FeNi6Al [P4/mmm]; r²SCAN (remark: metallic, and in good metals electrons carry most of the heat); bulk over shear modulus 1.95; longitudinal sound speed 6.48 km/s; transverse sound speed 3.58 km/s; mean sound speed 3.99 km/s; Debye temperature 535 K; minimum lattice thermal conductivity 1.5 W/(m K)
orthorhombic Hg1 K2 Sn1 [Cmcm]; r²SCAN; computed least direct gap 0.42 eV; computed band gap with spin-orbit coupling 0.13 eV
monoclinic Ag2 As2 K1 Rb3 [Pm]; r2SCAN+rVV10; electrons per atom (filled shells, Rb 4p) 6.0; band centre from the valence band top (filled shells, Rb 4p) -11.91 eV; electrons per atom (filled shells, K 3p) 6.0; band centre from the valence band top (filled shells, K 3p) -14.76 eV; electrons per atom (filled shells, Ag 4d) 9.8; band centre from the valence band top (filled shells, Ag 4d) -3.94 eV
tetragonal Cs5 Hg19 [I4/m]; r²SCAN; mean Bader charge (Cs) 0.75 e; mean Bader charge (Hg) -0.20 e
tetragonal Cl2 F4 K2 Sn1 [I4/mmm]; r²SCAN; electron mass (in the ab plane) 0.89 m_e; electron mass (along c) 0.49 m_e
cubic Cu4 In1 Tb1 [F-43m]; r²SCAN; bulk modulus 116 GPa
orthorhombic Be1 O3 Zn2 [Imm2]; r²SCAN; quadrupole coupling size (Be) 0.260 MHz; highest NQR line (Be) 0.137 MHz
trigonal F6 Ga1 In1 Ni1 [P312]; r2SCAN+U; shear modulus 14.8 GPa; Young's modulus 39.9 GPa; Poisson ratio 0.35; density 4.19 g/cm³; hydrostatic bulk modulus 40.3 GPa; universal anisotropy index 1.1
hexagonal B2 Cl3 O6 Pr3 [P63/m]; HSE (remark: 4f levels left out); computed least direct gap 6.36 eV
tetragonal Ge1 Rh1 Ru1 V1 [I-4m2]; r²SCAN; interband ε2 (3 eV) 30; interband ε2 (5 eV) 10
monoclinic Er1 K3 Se6 Sm2 [C2/m]; HSE (remark: 4f levels left out); computed band gap 2.67 eV
hexagonal As1 La1 N1 Zn1 [P63mc]; r²SCAN; permittivity at 633 nm (ε1) 0.33; permittivity at 633 nm (ε2) 2.9
tetragonal Co1 Fe1 Rh1 S4 [P4122]; r²SCAN; bulk modulus 86 GPa
MnGe3Cl8 [P1]; r2SCAN+U+rVV10; nearest neighbours (Ge–Cl) 2.32 Å; nearest neighbours (Mn–Cl) 2.48 Å
MgPt5Bi [P4/mmm]; r²SCAN; nearest neighbours (Mg–Pt) 2.78 Å; nearest neighbours (Pt–Pt) 2.78 Å; nearest neighbours (Pt–Bi) 2.81 Å
DyPaS4 [P2/m]; HSE (remark: 4f levels left out); computed band gap 2.39 eV